formula & case & theory & remark & ε(-1/-2) − E$_{VBM}$, a-Hf$_{0.5}$Zr$_{0.5}$O$_{2}$ [eV] \\
\hline
extra O atom at an interstitial site near the amorphous Hf$_{0.5}$Zr$_{0.5}$O$_{2}$/amorphous SiO$_{2}$ interface & 4.0 Å from interface 1 inside amorphous Hf$_{0.5}$Zr$_{0.5}$O$_{2}$, coordinated by 3 Hf + 1 O in the +2 charge state and by 1 Hf + 1 Si in the -2 state & r2SCAN & one site in one model; a metastable level in HSE06; the glass itself may hold the carrier; includes a wider rearrangement of the stack; not converged with the cell's size; its depth differs with its charge; the same calculation in HSE06 missed its lab check & 0.33 \\